DFT results

r2SCAN predicts that Ca4PdGa3 [Pmm2, orthorhombic] has a lightness (L*) of 81, an a* of -1, a b* of 7 and a chroma (C*ab) of 7.
r2SCAN predicts that La2Ir2Al [Immm] has a lightness (L*) of 73, an a* of 4, a b* of -3 and a chroma (C*ab) of 5.
r2SCAN gives Pd2AsTe [P-6m2, hexagonal] a lightness (L*) of 87, an a* of -2, a b* of 5 and a chroma (C*ab) of 6.
r²SCAN+rVV10 predicts that CaLaBiO [P4/nmm] has a lightness (L*) of 65, an a* of 0.00, a b* of -9 and a chroma (C*ab) of 9.
r2SCAN gives BaCo2B2 [I4/mmm, tetragonal] a lightness (L*) of 68, an a* of 2, a b* of 2 and a chroma (C*ab) of 2.
r2SCAN gives Heusler Ru2TaAl a lightness (L*) of 77, an a* of 0.00, a b* of -1 and a chroma (C*ab) of 1.
r2SCAN gives CsCl-type NdZn a lightness (L*) of 79, an a* of 0.00, a b* of 0.00 and a chroma (C*ab) of 0.00.
r2SCAN gives HfIn [P2/m, monoclinic] a lightness (L*) of 76, an a* of 1, a b* of 0.00 and a chroma (C*ab) of 1.
r2SCAN gives Sr3Ni2Sn4 [C2/m, monoclinic] a lightness (L*) of 72, an a* of 3, a b* of -4 and a chroma (C*ab) of 5.
r2SCAN predicts that Sr2Pd6GaSi [C2/m, monoclinic] has a lightness (L*) of 76, an a* of 1, a b* of -4 and a chroma (C*ab) of 4.
r²SCAN+rVV10 predicts that Rb2AuCdO [P21/m] has a lightness (L*) of 61, an a* of 9, a b* of 7 and a chroma (C*ab) of 11.
r2SCAN predicts that Ta4CoZn [P4/mcc, tetragonal] has a lightness (L*) of 79, an a* of 0.00, a b* of 5 and a chroma (C*ab) of 5.